With DFT (r2SCAN), we obtain for a (100)-oriented surface of CaRh2Si2 (I4/mmm) (slab thickness = 4.0 Å) a calculated bandgap energy of 0.00 eV.
With hybrid DFT (HSE06), we obtain for U2Co2In (P4/mbm) a D(E) averaged from about 0.4 eV below to about 0.4 eV above E_F of 0.855 states/eV per atom.